Computed values

* α-cristobalite SiO2(101) with 4.9 single silanols per nm², band of the Si-O stretch of OH bonded to Si (mixed with the bend of OH bonded to Si; motion of the slab's own bonds; the lower in wavenumber of 2 such; 2 modes per cell) at the reacting site after the step O-H* + MoOCl4 → O-MoOCl3* + HCl, 1.6 nm² cell: rev-vdW-DF2 (remark: not checked against measurements; the product may have lower forms; less sure, as it couples to atoms that were held) integrated IR absorption intensity per cell, polarised along the surface normal 58 km/mol